Calculated properties

Formula	Symmetry	System	measured	Theory	Remark	Result
Pb2ZrTiO6	P4mm	-1% biaxial strain in the (001) plane	-	PBE	-	lattice constant a 5.604 Å; lattice constant c 4.608 Å; density 7.453 g/cm³; mean distance to the nearest neighbour 2.033 Å; shortest distance from O to its first shell of neighbours 1.740 Å; longest distance from O to its first shell of neighbours 2.099 Å
NaCl-type BaSe	-	-	smallest direct gap = 3.66 eV (NaCl structure, 2 K, at X)	HSE06@PBE	-	calculated smallest direct gap 3.038 eV
CdZnW2O8	P2, #3	+0.8% (100) biaxial strain	-	PBE0	-	calculated band gap 5.00 eV
C40 CrSi2	-	-	hole mass = 5 m_e (C40, density-of-states, approximate)	rSCAN	-	hole mass (harmonic mean over directions) 1.142 m_e
Sc4CN3	Pm-3m	-	-	PBEsol	-	calculated band gap 0.00 eV
CoNi3B2	Fmm2, #42	-2% uniaxial deformation along [001]	-	PBEsol	-	magnetic moment 0.12 μB per atom
Hf2Li	I4/mmm, #139	-	-	MACE-MPA-0 (machine-learned potential)	doubtful: it relaxed to a cell whose proportions differ from the given one's by over 8%	bulk modulus 37 GPa
Li3Pt	Fm-3m, #225	-	-	LDA	-	lowest optical phonon at the zone centre (negative if imaginary) 223.7 cm⁻¹
Ga4AlBi5	I-4, #82	same cell size and shape as Ga4AlSb5	-	PBEsol	doubtful	density of states within about 0.2 eV of the Fermi level 0.035 states/eV per atom
Pb2InN	Cmcm	-	-	LDA	-	volume 22.1 Å³ per atom
Co4NiSi10	C2/m, #12	-	-	GFN1-xTB (tight binding)	-	volume 13.8 Å³ per atom
W2Se3S	-	freestanding sheet, both in-plane lattice constants changed by +1%	-	GFN1-xTB (tight binding)	-	calculated smallest direct gap 1.925 eV
Li3PSeS3	Aem2, #39	-	-	PBE	doubtful	electron effective mass 1.29 electron masses
A15 Nb3Al	-	+1% (110) biaxial strain	-	AM05	doubtful	energy relative to the unstrained cell -1.654 meV/atom
CaRuO3	I4/mcm, #140	same cell size and shape as SrRuO3	-	PBEsol	-	magnetic moment 0.33 μB per atom
AlB2-type YSi2	-	-	-	PBEsol	doubtful	lowest optical phonon at the zone centre (negative if imaginary) 139.0 cm⁻¹